GGA-PBEsol run on α-cristobalite SiO₂(101) slab bearing 4.9 single silanols (≡Si-OH) per square nanometer of surface, band of the C-H stretch of CH2 bonded to two C (the higher in wavenumber of 2 such; one mode per cell) at the reacting site after the step Ru(chd)(CO)3 → Ru(chd)(CO)2* + CO (chd = 1,3-cyclohexadiene), 1.6 nm² cell (remark: such values missed their lab check in r2SCAN+rVV10; the product may have lower forms) finished: harmonic wavenumber = 2983 cm-1